DFT results

transition-state theory on rev-vdW-DF2//r2SCAN+rVV10 run on amorphous Si3N4 slab terminated by F (4.3 per nm²) and NH (4.3 per nm²), reaction Mo(PhEt)2 → Mo(PhEt)* + PhEt (Mo(PhEt)2 = bis(ethylbenzene)molybdenum), surface cell area 1.16 nm², p = 10 Pa (remark: this method missed its lab check on sticking probabilities; a lower path may exist; a structure isn't fully relaxed; an upper limit; crowded by its periodic images; from a constrained structure, not a true saddle; its edge-sharing tetrahedra may be unusually reactive; one patch of a glass that a learned potential made; the slab has a lower form; with estimated vibrations) finished: log10 of the net rate per site in s⁻¹, ignoring competing reactions (150 °C) = -17.8, log10 of the net rate per site in s⁻¹, ignoring competing reactions (250 °C) = -15.0, log10 of the net rate per site in s⁻¹, ignoring competing reactions (350 °C) = -13.0, log10 of the net rate per site in s⁻¹, ignoring competing reactions (450 °C) = -11.6